First-principles data

Ba2CuSi2O7 [P-421m, no. 113], (201) surface plane, terminated by O (out of SiO) over half a layer of O, half a layer of O, SiO, Si (out of SiO) and 2 Ba | r2SCAN | outward displacement of the outermost O atoms relative to the slab centre -0.47 Å
Si3C [P-4m2, no. 115], silicon vacancy (V_Si) diffusion, path: the easiest that leads in all three directions | r²SCAN on a learned potential's paths | migration energy for three-dimensional diffusion 3.04 eV
SrAgP [P63/mmc], Dy on Ag's site, in the growth that favours it most | r²SCAN with HSE06 band edges (remark: further charges may be stable) | midgap formation energy 2.77 eV
orthorhombic MgB12C2, N_C | r²SCAN with HSE06 band edges | transition level ε(0/+) measured from the VBM 1.66 eV | transition level ε(0/+) measured down from the CBM 1.28 eV | transition level ε(-/0) measured from the VBM 2.63 eV | transition level ε(-/0) measured down from the CBM 0.31 eV
cubic perovskite strontium metasilicate, F_O, in the growth that favours it most | r²SCAN with HSE06 band edges (remark: further charges may be stable) | formation energy at the VBM for charge state +1 -2.42 eV
Mn2NbAl [Fm-3m, no. 225], (100) surface plane, terminated by 2 Mn over NbAl and, on the other side, terminated by NbAl over 2 Mn | r2SCAN | mean E_surf 1.96 J/m2 | azimuthally averaged mean surface stress (tensile > 0) 2.7 N/m
KBOF2 [P21/c], O on F's site, site 4e at 0.42 0.17 0.68 | r²SCAN with HSE06 band edges (remark: further charges may be stable) | unpaired electron number in the q = +1 state 2 | unpaired electron number in the q = 0 state 1 | unpaired electron number in the q = -1 state 0.00
InSiSe3 [C2/m, no. 12], (20-1) surface plane, terminated by Se over Se and In | r²SCAN+rVV10 | outward displacement of the outermost Se atoms relative to the slab centre -0.16 Å
V2SiO4 [Pnma, no. 62] | r²SCAN+U | hull distance 27 meV atom⁻¹ | crystallographic density Dx 4.16 g/cm3
ZnIrF6 [R-3, no. 148], (01-12) surface plane, terminated by F over 2 F, from the bulk band edges | HSE06 | electron affinity 7.33 eV
Bi6MgO8(SO4)2 [C2, no. 5], Mg_Bi, site 4c at 0.02 0 0.69 | HSE06 (remark: further charges may be stable) | transition level ε(-/0) measured from the VBM 0.68 eV | transition level ε(-/0) measured down from the CBM 3.62 eV
Ca13Al14 [C2/m], (001) surface, ending in 2 Ca over Al | r2SCAN | work function φ 2.91 eV
Y2Mo1.5Ti0.5O7 [Fd-3m, no. 227], configurationally random alloy | r²SCAN+U (remark: The cell didn't keep the structure that is given, since the atoms of one kind of site moved 0.10 Å together, so its values are those of a distorted form) | average magnitude of the local Mo spin moment (atomic spheres) 1.12 μ_B
In12Ga4Ir2O15 [Pnn2, no. 34], V_Ga, site 4c at 0.22 0.75 0.49 | HSE06 (remark: further charges may be stable; By its imaginary polar vibration the perfect crystal would distort at 0 K, and these numbers are for the undistorted form) | transition level ε(3-/-) measured from the VBM 0.50 eV | transition level ε(3-/-) measured down from the CBM 1.89 eV
BaAuSF [Cmme, no. 67], F_i, in the growth that favours it most | r²SCAN with HSE06 band edges | formation energy at the VBM for charge state +1 2.57 eV
LaAgTiO4 [P4/nmm, no. 129], V_O⁰, site 2c at 0.25 0.25 0.9, O-rich | r2SCAN | unrelaxed defect formation energy 4.28 eV | total magnetic moment change ΔM 0.0 μ_B
MnFeCo2 [P4/mmm, no. 123], (001) surface plane, terminated by Co over Fe | r2SCAN | work function φ 4.01 eV
EuZnSi [P63/mmc], (0001) surface, ending in ZnSi over Eu and, on the other side, ending in Eu over ZnSi | r2SCAN | mean E_surf 1.21 J/m2 | azimuthally averaged mean surface stress (tensile > 0) -0.1 N/m
HfZrCuSi4 [Cmcm], (001) surface, ending in HfZrCuSi4 over HfZrCuSi4 | r2SCAN | isotropic surface stress f (tensile positive) 1.2 N/m
Ba2HfO4 [I4/mmm], O vacancy, site 4e at 0 0 0.16, in the growth that favours it most | r²SCAN with HSE06 band edges (remark: further charges may be stable) | formation energy at the VBM for charge state +2 -5.94 eV | formation energy at the VBM for charge state +1 -3.13 eV | formation energy at the VBM for charge state 0 1.01 eV
PaPt5 [F-43m, no. 216], (100) surface plane, terminated by Pt over 2 Pt | r2SCAN | work function φ 5.38 eV
Zr6Pb2O [P4/mnc, no. 128], (100) surface plane, terminated by Zr over half a layer of Zr and Zr2Pb2O | r2SCAN | work function φ 3.35 eV
double perovskite barium magnesium tungstate, K_Ba, in the growth that favours it most | r²SCAN with HSE06 band edges (remark: further charges may be stable) | formation energy at the VBM for charge state +1 1.70 eV | formation energy at the VBM for charge state 0 1.51 eV | formation energy at the VBM for charge state -1 2.30 eV
In4Se3S [Pmn21, no. 31] | HSE06 | theoretical Eg (monolayer) 2.02 eV